Compound, Symmetry, Case, Method, Result
triclinic Cl4P4W6Y, "P-1, triclinic", -, PET-MAD-S 1.6 (machine-learned potential), formation energy -0.46 eV per atom
orthorhombic MoP3ReTa, "Amm2, orthorhombic", -, PET-OMat-S (machine-learned potential), G_Hill 119.7 GPa; aggregate Young's modulus Y (VRH) 301.6 GPa; ν (Hill average) 0.260; aggregate compressional wave velocity VP 5.968 km s⁻¹; transverse acoustic velocity vT in polycrystalline form 3.398 km s⁻¹; ΘD (elastic) 457.5 K
cubic NiPt, "Pm-3m, cubic", external pressure of 1.5 GPa, PBEsol, lattice parameter a 2.938 Å; density ρ 16.62 g/cm³; average nearest-neighbour interatomic distance 2.544 Å; ⟨d⟩ from the Pt site to its 8 NNs 2.544 Å
MgZn2Te3, Imm2, +2% biaxial strain in the (001) plane, PBEsol, frequency of the lowest Γ-point optical mode (negative values denote imaginary frequencies) 51.22 cm⁻¹